Simulation summary

## P6/mmm TaB$_{2}$(10$\bar{1}$2) on top of Pmn2$_{1}$ AgCd$_{2}$GaS$_{4}$(100)
r²SCAN+rVV10 results
remark: this method failed a lab check: work of separation
work of separation per unit area: 2.15 J m⁻²

## WSTe/MoS$_{2}$ vdW heterojunction
r²SCAN+rVV10 with HSE06 band edges results
remark: this method failed a lab check: barrier for holes
valence band step from WSTe to MoS$_{2}$: -1.53 eV

## P$\bar{3}$m1 CaMg$_{2}$N$_{2}$(0001)/P4$_{2}$/mnm TiO$_{2}$(100) heterostructure
r²SCAN+rVV10 with HSE06 band edges results
valence band step from TiO$_{2}$ to CaMg$_{2}$N$_{2}$: 2.61 eV
conduction band step from TiO$_{2}$ to CaMg$_{2}$N$_{2}$: 2.54 eV

## SrHfO3/Ba0.5Pb0.5Hf0.75Ti0.25O3 on YInO3(001)
a dielectric-dependent hybrid+SOC results
valence band step from Ba$_{0.5}$Pb$_{0.5}$Hf$_{0.75}$Ti$_{0.25}$O$_{3}$ to SrHfO$_{3}$: -1.04 eV
calculated energy gap of SrHfO$_{3}$: 6.31 eV
calculated energy gap of Ba$_{0.5}$Pb$_{0.5}$Hf$_{0.75}$Ti$_{0.25}$O$_{3}$: 3.69 eV

## AlP/AlAsP (50% P) heterostructure, strained to AlAs$_{0.5}$P$_{0.5}$ (001)
HSE06+SOC results
conduction band step from AlP to AlAs$_{0.5}$P$_{0.5}$: 0.222 eV
valence band step from AlAs$_{0.5}$P$_{0.5}$ to AlP: -0.215 eV
calculated energy gap of AlP: 2.05 eV
calculated energy gap of AlAs$_{0.5}$P$_{0.5}$: 2.06 eV

## Pnma PtSi(011) on top of Cm ScAl$_{3}$N$_{4}$(010) [wurtzite (11-20)]
r²SCAN+rVV10 results
remark: this method failed a lab check: work of separation
work of separation per unit area: 2.18 J m⁻²

## R$\bar{3}$m NaScO$_{2}$(0001) with an I4$_{1}$/amd Sn(110) overlayer
r²SCAN+rVV10 with HSE06 band edges results
remark: this method failed a lab check: a barrier's change between two metals on one substrate
φ$_{Bn}$: 4.99 eV
φ$_{Bp}$: 0.797 eV

## P6$_{3}$/mmc Ti(0001) on top of Im$\bar{3}$m V(110)
r²SCAN+rVV10 results
work of separation per unit area: 4.79 J m⁻²
d$_{min}$ (film–substrate): 2.45 Å
junction contact potential: -0.308 eV

## LaOBr/phosphorene vdW heterojunction
r²SCAN+rVV10 with HSE06 band edges results
conduction band step from phosphorene to LaOBr: 1.45 eV

## Sm on top of AlGaSb$_{2}$(001)
r²SCAN with HSE06 band edges results
remark: this method failed a lab check: a barrier's change between two contacts on one III–V crystal; this method failed a lab check: a barrier's change between two nitrides or other such compounds on Si or Ge; 4f levels left out
φ$_{Bn}$: 0.127 eV
φ$_{Bp}$: 0.721 eV

## P4$_{2}$/mnm TiO$_{2}$(101)/P2$_{1}$ Te$_{2}$O$_{5}$(001) heterostructure
r²SCAN+rVV10 with HSE06 band edges results
valence band step from Te$_{2}$O$_{5}$ to TiO$_{2}$: 0.301 eV
conduction band step from Te$_{2}$O$_{5}$ to TiO$_{2}$: 0.341 eV

## Fm$\bar{3}$m ThO$_{2}$(111) on top of F$\bar{4}$3m GaAs(111)B, coincidence cell 2
r²SCAN+rVV10 results
work of separation per unit area: 0.971 J m⁻²
d$_{min}$ (film–substrate): 1.81 Å
interfacial dipole: -0.809 eV